formula & space group & case & experiment & theory & remark & result \\
\hline
TlSrVO$_4$ & No. 19 & - & - & r2SCAN & - & r2SCAN-calculated ε$_{inf}$ 4.18 \\
BeGa$_2$S$_4$ & No. 82 & (1 0 3) facet & - & PBEsol & - & surface energy σ 0.71 J m⁻² \\
TaW$_3$ & No. 225 & interstitial carbon (C$_\text{i}$) & - & r2SCAN & - & C–host binding energy for a single guest atom -0.97 eV; relaxation volume Ω$_{rel}$ of an interstitial carbon atom 8.6 Å^3; change in total magnetization of the cell upon insertion of one C atom 0.00 μB \\
Ta$_3$AlC$_2$ MAX phase & - & As as a dilute alloying solute & - & r2SCAN & - & solution energy of As 0.74 eV; E$_{sol}$(As) at the solubility limit 1.63 eV; misfit volume of As -1.3 Å^3 \\
BaSrPrNbO6 & P21 & - & - & r²SCAN+rVV10 & - & bulk modulus B 136 GPa \\
MgTaO4 & P-1 & (010) surface & - & r²SCAN+rVV10 & - & semi-local DFT electron affinity (EA) 2.64 eV; ionization energy (IE) calculated with a semilocal XC functional 6.07 eV \\
LuNiGe$_2$ & No. 71 & (1 0 5) facet & - & r2SCAN & - & r2SCAN molecular adsorption energy of H$_2$S -0.70 eV \\
strontium bismuth titanate & No. 36 & - & density = 7.4456 g/cm³ (orthorhombic, four-layer bismuth layer structure, ceramic, X-ray density, X-ray diffraction) & r2SCAN & - & ρ$_{calc}$ 7.34 g/cc; energy above the convex hull of competing phases 3 meV per atom; E$_{coh}$ per atom 5.54 eV atom⁻¹ \\
InAlO2 & R-3m & - & - & RPA on RPBE's orbitals, for r²SCAN+rVV10's lowest face & - & surface energy γ (RPA) 0.71 J m⁻² \\
CsNa$_6$Au$_2$ & No. 166 & - & - & r²SCAN+rVV10 & - & calculated E$_{gap}$ 0.00 eV \\
tetragonal strontium molybdate & - & (1 1 2) facet & - & r²SCAN+rVV10 & - & surface energy σ 0.75 J m⁻² \\
TiNiOs & P63/mmc & - & - & r2SCAN & - & bulk modulus B 256 GPa \\
InSn$_3$Bi & No. 11 & (2 0 1) facet & - & r²SCAN+rVV10 & - & surface energy σ 0.44 J m⁻² \\
FeBe$_3$Cd$_4$Sn$_8$P$_{16}$ & No. 82 & - & - & r2SCAN & - & magnetic moment per atom 0.00 μB per atom \\
CsAsSe$_3$ & No. 4 & - & - & r2SCAN & - & V/N 35.0 Å3/atom \\
NdRe$_2$Si$_2$B & No. 123 & - & - & r2SCAN & 4f moments left out & magnetic moment per atom 0.00 μB per atom \\
Sc$_2$Mg$_3$Ru & No. 123 & - & - & r²SCAN+rVV10 & - & bulk modulus B 61 GPa \\
PrPt$_3$B & No. 99 & (1 1 1) facet & - & r2SCAN & - & surface energy σ 1.31 J m⁻² \\
Pr$_3$Si$_6$N$_{11}$ & No. 100 & - & - & r²SCAN+rVV10 & - & bulk modulus B 164 GPa \\
Zn2TaN3 & Cmc21 & interstitial Cd & - & the study of a defect (r²SCAN, against HSE06's band edges) & - & defect formation energy (DFE) with E$_F$ at the center of the band gap, under defect-favoring growth conditions 3.58 eV; interstitial formation energy at mid-gap (elemental reference) 3.58 eV \\
AgBi$_4$Te$_6$I & No. 156 & no spin & - & r²SCAN+D4 & - & heat of formation -0.26 eV atom⁻¹ \\
Fe8Ni & C2/m & (110) surface & - & r2SCAN & - & surface energy σ 2.66 J m⁻² \\
Ba$_2$Zn$_6$Ge$_3$ & No. 189 & (11$\bar{2}$1) facet & - & r2SCAN & - & surface energy σ 0.70 J m⁻² \\
ErZr$_2$Fe$_9$ & No. 166 & (01$\bar{1}$5) facet & - & r2SCAN & - & surface energy σ 2.31 J m⁻² \\